Simulation summary

At the DD-PBE0 on r²SCAN+rVV10 geometries level, rutile-structured TiO2 ((001)-oriented film strained by 25% of its lattice mismatch with IrO2, P42/mnm phase) (remark: not checked against measurements) shows a calculated band gap of 3.00 eV. At the HSE level, lithium- and phosphorus-codoped wurtzite GaN, with 8.33% and 8.33% of cation sites occupied, respectively (cell and ions relaxed to zero stress, single Ga40Li4P4N48 SQS cell) (remark: this method missed its lab check) shows a calculated band gap (counting any defect levels) of 2.12 eV. According to HSE06 on r²SCAN+rVV10 geometries, the antipolar Pbca polymorph of Hf0.5Zr0.5O2 co-substituted with lanthanum (3.12% of metal sites) and scandium (3.12% of metal sites) and compensated by oxygen vacancies (1.56% of oxygen sites) (cell and ions relaxed to zero stress, single Hf15Zr15LaScO63 SQS cell) (remark: not checked against measurements) has a calculated band gap (counting any defect levels) of 5.26 eV. According to HSE06 on r²SCAN+rVV10 geometries, polar orthorhombic (Pca21) ZrO2 with Gd on 6.25% of the cation sites and compensating vacancies on 1.56% of the O sites (clamped to the polar phase's (001) plane at -2% biaxial strain, in its own lowest orientation, one quasi-random Zr30Gd2O63 cell) (remark: not checked against measurements; 4f levels left out) has a calculated band gap (counting any defect levels) of 5.04 eV. At the HSE06 on r²SCAN+rVV10 geometries level, wz-GaN with a cation-site B concentration of 8.33% ((0001)-oriented film at -3% biaxial strain, single Ga44B4N48 special quasirandom structure) (remark: this method missed its lab check) shows a calculated band gap (counting any defect levels) of 3.58 eV. According to HSE06 on r²SCAN+rVV10 geometries, layered hexagonal ZnO co-doped with 8.33 cat% Li and 8.33 cat% In, held flat (cell and ions relaxed to zero stress, single Zn40Li4In4O48 SQS cell) (remark: this method missed its lab check) has a calculated band gap (counting any defect levels) of 2.19 eV. At the r²SCAN+rVV10 level, the 180° domain wall on (010) in polar orthorhombic (Pca21) ZrO2 (with the tetragonal pattern kept and the polar layers in register, strained across the polar axis by +1.5% along a and 0% along b) (remark: not checked against measurements) shows a calculated band gap (of a single domain, on the supercell's k-mesh) of 4.38 eV, a calculated band gap (with the walls, on the supercell's k-mesh) of 4.32 eV, a valence band edge relative to a single domain's of 0.10 eV and a conduction band edge relative to a single domain's of 0.04 eV. At the r²SCAN+rVV10 level, the (10-10)-plane 180° domain wall of wz-LiI (IDB* model of the zigzag inversion domain boundary, ε11 = ε22 = -3% (3 = polar axis)) (remark: not checked against measurements; small changes of the gap are unreliable) shows a calculated band gap (of a single domain, on the supercell's k-mesh) of 5.00 eV, a calculated band gap (with the walls, on the supercell's k-mesh) of 4.99 eV, a valence band edge relative to a single domain's of 0.02 eV and a conduction band edge relative to a single domain's of 0.01 eV. At the r²SCAN level, 6.25 cat% Sr-doped t-HfO2 (P42/nmc) with charge-compensating vacancies on 3.12% of the oxygen sites and dopants filling, one after another, neighboring cation layers normal to the polar-phase b axis (relaxed lattice, Hf30Sr2O62 simulation cell) (remark: not checked against measurements; the tetragonal cell is distorted, and is tetragonal only on average) shows a calculated band gap (counting any defect levels) of 4.45 eV. According to HSE06 on r²SCAN+rVV10 geometries, the tetragonal polymorph of HfO2 (P42/nmc) with cerium replacing 12.5% of the host cations (in-plane cell vectors of the polar phase's (001) plane scaled by 0% biaxial strain, own orientation of lowest energy, one special quasi-random Hf28Ce4O64 cell) (remark: not checked against measurements; the tetragonal cell is distorted, and is tetragonal only on average) has a calculated band gap (counting any defect levels) of 3.90 eV. According to r²SCAN+rVV10, polar orthorhombic (Pca21) Hf0.5Zr0.5O2 with La on 6.25% of the cation sites and compensating vacancies on 1.56% of the O sites ((111) film at +2% biaxial strain, one quasi-random Hf15Zr15La2O63 cell) (remark: not checked against measurements) has a calculated band gap (counting any defect levels) of 3.97 eV. At the r²SCAN+rVV10 level, P21/c HfO2 with 6.25% of the cations replaced by Er, charge-balanced by O vacancies at 1.56% site concentration (in-plane cell vectors of the polar phase's (111) plane scaled by -2% biaxial strain, own orientation of lowest energy, one special quasi-random Hf30Er2O63 cell) (remark: not checked against measurements; the monoclinic phase is strongly distorted; 4f levels left out) shows a calculated band gap (counting any defect levels) of 4.42 eV.